[r²SCAN+rVV10] ScCr2As2 (I4/mmm): mass density = 5.84 g/cc, E_compound − E_competing phases = 308 meV per atom, cohesive energy (E_coh) = 4.07 eV per atom, density of states at the Fermi energy = 0.53 per eV per atom
[DFT-r2SCAN] trigonal Al1 Ga1 In1 Mn1 O6 (P3m1, trigonal): mass density = 5.72 g/cc, E_compound − E_competing phases = 85 meV per atom, cohesive energy (E_coh) = 5.16 eV per atom